Calculated properties

## interstitial H near the interface of nitrided SiO2 on Si0.75Ge0.25(110) strained to Si, host a-SiO2, depth from interface 2: 5.1 Å, bonded neighbors: 1 O at q = +1, 1 Si at q = -1
HSE06 results
remark: one site in one model; this method missed its lab check
Fermi contact coupling of 1H at the atom carrying the most spin, charge state 0: 1455.8 MHz

## oxygen vacancy with 2 incorporated hydrogen atoms near the interface of amorphous Al2O3 on amorphous SiO2, z = 5.2 Å into amorphous Al2O3, with z = 0 at interface 1
HSE06 results
remark: one site in one model; the passivant doesn't stay bonded at the defect; this method missed its lab check
Fermi contact coupling of 1H at the atom carrying the most spin, charge state +1: 500.1 MHz

## interstitial hydrogen near the interface between amorphous Al2O3 and monolayer MoS2, host a-Al2O3, depth from interface 2: 5.7 Å, bonded neighbors: 1 O at q = +1, 2 Al at q = -1
HSE06+D3(BJ) results
remark: one site in one model; this method missed its lab check
Fermi contact coupling of 1H at the atom carrying the most spin, charge state 0: 1164.2 MHz

## an O vacancy with added 2 H near the interface of orthorhombic Hf0.5Zr0.5O2(100) on amorphous SiO2, 1.8 Å into the orthorhombic Hf0.5Zr0.5O2 from interface 1
HSE06 results
remark: one site in one model; this method missed its lab check
Fermi contact coupling of 1H at the atom carrying the most spin, charge state +1: 617.9 MHz

## H interstitial near the interfaces of a ZrO2/SiO2/Si(001) gate stack, interface 2, first SiO2/ZrO2 contact, site 2.1 Å inside a-SiO2, coordinated by 1 O at q = +1, by 1 Zr at q = -1
HSE06 results
remark: one site in one model; this method missed its lab check
Fermi contact coupling of 1H at the atom carrying the most spin, charge state 0: 1457.4 MHz